{"compound": "a-In–Ga–Zn–O with cation ratio In:Ga:Zn = 1:1:4", "system": "Zn atom (bonded to 4 O; 3.74 Å from the defect) at an O vacancy holding one H (charge -1; as H on metal; the missing O was bonded to 1 In, 1 Ga and 2 Zn; nearest metals Ga at 1.9 Å, Zn at 2.1 Å, In at 2.4 Å, Zn at 2.6 Å and In at 3.3 Å)", "method": "HSE06 on r2SCAN geometries", "remark": "such values missed their lab check; a learned potential made the glass; it may ionize in a larger cell; metals trap two of the electrons, and in HSE06 such forms are almost never as stable as charge +1", "nuclear quadrupole coupling constant C_Q of ⁶⁷Zn [MHz]": 16.2}
{"compound": "amorphous indium-zinc oxide (1:2 In:Zn)", "system": "Zn atom (bonded to 4 O; 3.14 Å from the defect) at an O vacancy (charge +2; the missing O was bonded to 2 In and 2 Zn; nearest metals Zn at 1.9 Å, In at 1.9 Å, Zn at 2.0 Å, In at 2.5 Å and Zn at 3.0 Å)", "method": "LAK on r2SCAN geometries", "remark": "such values missed their lab check; a learned potential made the glass", "nuclear quadrupole coupling constant C_Q of ⁶⁷Zn [MHz]": 12.4}
{"compound": "amorphous gallium-zinc oxide (1:1 Ga:Zn)", "system": "Zn atom (with a share of the trapped electrons; neighbours O at 1.92, 1.99 and 2.00 Å; nearest metal Zn at 2.55 Å; 1.64 Å from the defect) at an O vacancy (charge 0; the missing O was bonded to 1 Ga and 3 Zn; nearest metals Zn at 1.6 Å, Zn at 1.6 Å, Zn at 1.9 Å, Ga at 2.2 Å and Ga at 3.2 Å)", "method": "HSE06 on r2SCAN geometries", "remark": "such values missed their lab check; a learned potential made the glass", "nuclear quadrupole coupling constant C_Q of ⁶⁷Zn [MHz]": -15.0, "quadrupolar asymmetry parameter ηQ": 0.47}
{"compound": "a-In–Ga–Zn–O with cation ratio In:Ga:Zn = 1:1:2", "system": "Zn atom (bonded to 3 O and 1 H; to 4 O without the defect; 1.73 Å from the defect) at an O vacancy holding one H (charge -1; as H on metal; the missing O was bonded to 2 In and 2 Zn; nearest metals Zn at 1.7 Å, Zn at 2.0 Å, In at 2.1 Å, In at 2.1 Å and In at 3.1 Å)", "method": "r2SCAN meta-GGA", "remark": "such values missed their lab check; a learned potential made the glass; it may ionize in a larger cell; metals trap two of the electrons, and in HSE06 such forms are almost never as stable as charge +1", "nuclear quadrupole coupling constant C_Q of ⁶⁷Zn [MHz]": -22.6, "quadrupolar asymmetry parameter ηQ": 0.84}
{"compound": "amorphous In-Ga-Zn oxide (In:Ga:Zn = 1:3:6)", "system": "Zn atom (with a share of the trapped electrons; neighbours O at 2.00, 2.06 and 2.12 Å; nearest metal Ga at 2.55 Å; 2.35 Å from the defect) at interstitial H (charge -1; as a hydroxyl; nearest metals Ga at 2.3 Å, Zn at 2.3 Å, Zn at 2.6 Å, Zn at 2.7 Å and Zn at 2.8 Å)", "method": "HSE06 on r2SCAN geometries", "remark": "such values missed their lab check; a learned potential made the glass; metals trap two of the electrons, and in HSE06 such forms are almost never as stable as charge +1", "nuclear quadrupole coupling constant C_Q of ⁶⁷Zn [MHz]": -22.2, "quadrupolar asymmetry parameter ηQ": 0.43}
{"compound": "amorphous Ga-Zn oxide (Ga:Zn = 1:5)", "system": "Zn atom (bonded to 4 O at 1.88 to 2.05 Å), defect-free, quenched sample 6", "method": "LAK on r2SCAN geometries", "remark": "such values missed their lab check; a learned potential made the glass", "nuclear quadrupole coupling constant C_Q of ⁶⁷Zn [MHz]": 21.1}
{"compound": "a-In–Ga–Zn–O with cation ratio In:Ga:Zn = 1:4:1", "system": "Zn atom (bonded to 5 O and 1 H; to 5 O without the defect; 1.86 Å from the defect) at an O vacancy holding two H (charge 0; as two H on metals; the missing O was bonded to 3 Ga and 1 Zn; nearest metals Ga at 1.7 Å, Ga at 2.0 Å, Ga at 2.4 Å, Zn at 2.7 Å and Ga at 3.5 Å)", "method": "r2SCAN meta-GGA", "remark": "such values missed their lab check; a learned potential made the glass", "nuclear quadrupole coupling constant C_Q of ⁶⁷Zn [MHz]": -29.2, "quadrupolar asymmetry parameter ηQ": 0.76}
{"compound": "a-In–Ga–Zn–O with cation ratio In:Ga:Zn = 3:2:1", "system": "Zn atom (bonded to 4 O; 3.18 Å from the defect) at an O vacancy holding one H (charge +1; as H on metal; the missing O was bonded to 1 In, 1 Ga and 1 Zn; nearest metals Ga at 1.7 Å, In at 2.0 Å, Zn at 3.2 Å, Ga at 3.2 Å and In at 3.7 Å)", "method": "HSE06 on r2SCAN geometries", "remark": "such values missed their lab check; a learned potential made the glass; includes a lasting rearrangement of the glass", "nuclear quadrupole coupling constant C_Q of ⁶⁷Zn [MHz]": 24.7}
{"compound": "a-In–Ga–Zn–O with cation ratio In:Ga:Zn = 1:2:1", "system": "Zn atom (bonded to 4 O; 3.10 Å from the defect) at an O vacancy holding one H (charge +1; as H on metal; the missing O was bonded to 1 In and 2 Ga; nearest metals Ga at 1.7 Å, In at 2.7 Å, Ga at 2.9 Å, Ga at 3.0 Å and Zn at 3.1 Å)", "method": "r2SCAN meta-GGA", "remark": "such values missed their lab check; a learned potential made the glass", "nuclear quadrupole coupling constant C_Q of ⁶⁷Zn [MHz]": -28.6, "quadrupolar asymmetry parameter ηQ": 0.64}
{"compound": "a-InGaZnO₄ at a low density of 5.53 g/cm³", "system": "Zn atom (bonded to 4 O; 3.42 Å from the defect) at an O vacancy with one H 4.3 Å away (charge +1; as H on metal; the missing O was bonded to 3 Ga and 1 Zn; the metals nearest to the vacant site are Ga at 2.1 Å, Zn at 2.2 Å, Ga at 2.4 Å, Ga at 2.5 Å and Ga at 3.1 Å)", "method": "LAK on r2SCAN geometries", "remark": "such values missed their lab check; a learned potential made the glass; the structure isn't a minimum in HSE06", "nuclear quadrupole coupling constant C_Q of ⁶⁷Zn [MHz]": -26.7}
{"compound": "a-In–Ga–Zn–O with cation ratio In:Ga:Zn = 2:1:3", "system": "Zn atom (bonded to 4 O; 3.69 Å from the defect) at interstitial H (charge -1; as a hydroxyl; nearest metals Zn at 2.5 Å, Zn at 2.6 Å, Zn at 2.6 Å, Ga at 2.7 Å and In at 2.7 Å)", "method": "LAK on r2SCAN geometries", "remark": "such values missed their lab check; a learned potential made the glass; it may ionize in a larger cell; metals trap two of the electrons, and in HSE06 such forms are almost never as stable as charge +1", "nuclear quadrupole coupling constant C_Q of ⁶⁷Zn [MHz]": 12.8}
{"compound": "amorphous In-Zn oxide (In:Zn = 1:5)", "system": "Zn atom (bonded to 4 O; 3.99 Å from the defect) at interstitial H (charge -1; as H on metal; nearest metals Zn at 1.6 Å, In at 1.9 Å, Zn at 2.2 Å, Zn at 3.1 Å and In at 3.2 Å)", "method": "HSE06 on r2SCAN geometries", "remark": "such values missed their lab check; a learned potential made the glass; usually not the lowest form at this charge; includes a lasting rearrangement of the glass", "nuclear quadrupole coupling constant C_Q of ⁶⁷Zn [MHz]": 23.8}
{"compound": "amorphous Ga-Zn oxide (Ga:Zn = 2:1)", "system": "Zn atom (bonded to 4 O; to 3 O without the defect; 3.93 Å from the defect) at an O vacancy holding one H (charge +1; as H on metal; the missing O was bonded to 2 Ga and 1 Zn; nearest metals Ga at 1.7 Å, Zn at 3.0 Å, Ga at 3.0 Å, Ga at 3.2 Å and Ga at 3.5 Å)", "method": "LAK on r2SCAN geometries", "remark": "such values missed their lab check; a learned potential made the glass; includes a lasting rearrangement of the glass", "nuclear quadrupole coupling constant C_Q of ⁶⁷Zn [MHz]": 41.8}
{"compound": "a-In–Ga–Zn–O with cation ratio In:Ga:Zn = 2:3:1", "system": "Zn atom (bonded to 4 O; 3.35 Å from the defect) at an O vacancy with one H 5.5 Å away (charge +1; as H on metal; the missing O was bonded to 1 In and 2 Ga; the metals nearest to the vacant site are Ga at 1.8 Å, Ga at 2.1 Å, In at 2.3 Å, Ga at 2.8 Å and Ga at 3.3 Å)", "method": "HSE06 on r2SCAN geometries", "remark": "such values missed their lab check; a learned potential made the glass", "nuclear quadrupole coupling constant C_Q of ⁶⁷Zn [MHz]": -22.7}
{"compound": "a-In–Ga–Zn–O with cation ratio In:Ga:Zn = 3:1:1", "system": "Zn atom (neighbours O at 1.89, 1.95, 2.02 and 2.06 Å; nearest metal In at 3.03 Å; 2.35 Å from the defect) at interstitial H (charge +1; as a hydroxyl; nearest metals Zn at 2.4 Å, Zn at 2.4 Å, In at 2.7 Å, In at 2.9 Å and Ga at 3.0 Å)", "method": "r2SCAN meta-GGA", "remark": "such values missed their lab check; a learned potential made the glass", "nuclear quadrupole coupling constant C_Q of ⁶⁷Zn [MHz]": 31.3, "quadrupolar asymmetry parameter ηQ": 0.09}
{"compound": "amorphous gallium-zinc oxide (1:2 Ga:Zn)", "system": "Zn atom (bonded to 4 O; 3.85 Å from the defect) at an O vacancy holding two H (charge 0; as two H on metals; the missing O was bonded to 2 Ga and 1 Zn; nearest metals Zn at 1.7 Å, Ga at 2.3 Å, Ga at 2.3 Å, Zn at 3.4 Å and Ga at 3.4 Å)", "method": "HSE06 on r2SCAN geometries", "remark": "such values missed their lab check; a learned potential made the glass", "nuclear quadrupole coupling constant C_Q of ⁶⁷Zn [MHz]": 29.4}
{"compound": "amorphous indium-zinc oxide (5:1 In:Zn)", "system": "Zn atom (bonded to 5 O at 1.99 to 2.39 Å), pristine, quenched model 4", "method": "LAK on r2SCAN geometries", "remark": "such values missed their lab check; a learned potential made the glass; the sign means little, as η is near 1", "nuclear quadrupole coupling constant C_Q of ⁶⁷Zn [MHz]": 17.1}
{"compound": "amorphous In-Ga-Zn oxide (In:Ga:Zn = 5:1:6)", "system": "Zn atom (neighbours O at 1.97, 2.00 and 2.08 Å; H at 1.66 Å; nearest metal Zn at 3.00 Å; 1.66 Å from the defect) at an O vacancy holding one H (charge -1; as H on metal; the missing O was bonded to 1 In, 1 Ga and 2 Zn; nearest metals Ga at 1.5 Å, Zn at 1.9 Å, In at 2.0 Å, Zn at 2.7 Å and Zn at 2.8 Å)", "method": "r2SCAN meta-GGA", "remark": "such values missed their lab check; a learned potential made the glass; it may ionize in a larger cell; metals trap two of the electrons, and in HSE06 such forms are almost never as stable as charge +1", "nuclear quadrupole coupling constant C_Q of ⁶⁷Zn [MHz]": 7.0, "quadrupolar asymmetry parameter ηQ": 0.10}
{"compound": "amorphous In-Zn oxide (In:Zn = 2:1)", "system": "Zn atom (bonded to 4 O; 2.66 Å from the defect) at an O vacancy holding one H (charge -1; as H on metal; the missing O was bonded to 3 In and 1 Zn; nearest metals In at 1.8 Å, In at 2.3 Å, Zn at 2.7 Å, In at 3.7 Å and In at 3.8 Å)", "method": "HSE06 on r2SCAN geometries", "remark": "such values missed their lab check; a learned potential made the glass; it may ionize in a larger cell; metals trap two of the electrons, and in HSE06 such forms are almost never as stable as charge +1", "nuclear quadrupole coupling constant C_Q of ⁶⁷Zn [MHz]": 38.8}
{"compound": "a-In–Ga–Zn–O with cation ratio In:Ga:Zn = 1:3:2", "system": "Zn atom (bonded to 3 O and 1 H; to 4 O without the defect; 1.80 Å from the defect) at an O vacancy holding two H (charge +2; as one H on metal and a hydroxyl; the missing O was bonded to 1 Ga and 3 Zn; nearest metals Zn at 1.8 Å, Zn at 1.9 Å, Ga at 2.2 Å, Zn at 2.9 Å and Ga at 3.3 Å)", "method": "r2SCAN meta-GGA", "remark": "such values missed their lab check; a learned potential made the glass", "nuclear quadrupole coupling constant C_Q of ⁶⁷Zn [MHz]": 12.9, "quadrupolar asymmetry parameter ηQ": 0.89}
{"compound": "a-In–Ga–Zn–O with cation ratio In:Ga:Zn = 5:1:3", "system": "Zn atom (bonded to 4 O; 2.63 Å from the defect) at an O vacancy (charge +2; the missing O was bonded to 2 In and 2 Zn; nearest metals Zn at 2.4 Å, In at 2.6 Å, Zn at 2.6 Å, In at 2.7 Å and In at 3.3 Å)", "method": "r2SCAN meta-GGA", "remark": "such values missed their lab check; a learned potential made the glass; includes a lasting rearrangement of the glass", "nuclear quadrupole coupling constant C_Q of ⁶⁷Zn [MHz]": 25.8, "quadrupolar asymmetry parameter ηQ": 0.18}
{"compound": "amorphous In-Ga-Zn oxide (In:Ga:Zn = 2:1:2)", "system": "Zn atom (bonded to 5 O at 1.93 to 2.14 Å), defect-free, quenched sample 5", "method": "LAK on r2SCAN geometries", "remark": "such values missed their lab check; a learned potential made the glass", "nuclear quadrupole coupling constant C_Q of ⁶⁷Zn [MHz]": -12.0}
{"compound": "amorphous In-Ga-Zn oxide (In:Ga:Zn = 3:1:2)", "system": "Zn atom (bonded to 4 O; 2.89 Å from the defect) at an O vacancy with one H 2.8 Å away (charge -1; as H on metal; the missing O was bonded to 1 In, 1 Ga and 2 Zn; the metals nearest to the vacant site are Ga at 1.5 Å, In at 1.8 Å, Zn at 2.7 Å, Zn at 2.9 Å and Zn at 3.0 Å)", "method": "r2SCAN meta-GGA", "remark": "such values missed their lab check; a learned potential made the glass; it may ionize in a larger cell; metals trap two of the electrons, and in HSE06 such forms are almost never as stable as charge +1; the sign means little, as η is near 1", "nuclear quadrupole coupling constant C_Q of ⁶⁷Zn [MHz]": -13.1, "quadrupolar asymmetry parameter ηQ": 0.90}
{"compound": "amorphous gallium-zinc oxide (5:1 Ga:Zn)", "system": "Zn atom (bonded to 4 O and 1 H; to 4 O without the defect; 2.15 Å from the defect) at an O vacancy with one H 3.9 Å away (charge -1; as H on metal; the missing O was bonded to 2 Ga and 2 Zn; the metals nearest to the vacant site are Ga at 1.4 Å, Ga at 1.7 Å, Ga at 2.1 Å, Ga at 3.0 Å and Ga at 3.6 Å)", "method": "HSE06 on r2SCAN geometries", "remark": "such values missed their lab check; a learned potential made the glass; metals trap two of the electrons", "nuclear quadrupole coupling constant C_Q of ⁶⁷Zn [MHz]": 26.5}
{"compound": "amorphous indium-zinc oxide (1:3 In:Zn)", "system": "Zn atom (neighbours O at 1.94, 2.00 and 2.04 Å; H at 1.58 Å; nearest metal Zn at 2.95 Å; 1.58 Å from the defect) at interstitial H (charge -1; as H on metal; nearest metals Zn at 1.6 Å, In at 1.9 Å, Zn at 2.4 Å, Zn at 3.1 Å and Zn at 3.4 Å)", "method": "r2SCAN meta-GGA", "remark": "such values missed their lab check; a learned potential made the glass; usually not the lowest form at this charge; the sign means little, as η is near 1", "nuclear quadrupole coupling constant C_Q of ⁶⁷Zn [MHz]": 15.5, "quadrupolar asymmetry parameter ηQ": 0.92}
{"compound": "a-In–Ga–Zn–O with cation ratio In:Ga:Zn = 10:1:1", "system": "Zn atom (bonded to 4 O; 3.82 Å from the defect) at an O vacancy (charge 0; the missing O was bonded to 3 In and 1 Ga; nearest metals Ga at 1.5 Å, In at 2.2 Å, In at 2.2 Å, In at 2.8 Å and In at 3.6 Å)", "method": "LAK on r2SCAN geometries", "remark": "such values missed their lab check; a learned potential made the glass; the structure isn't a minimum in HSE06; includes a lasting rearrangement of the glass", "nuclear quadrupole coupling constant C_Q of ⁶⁷Zn [MHz]": 26.3}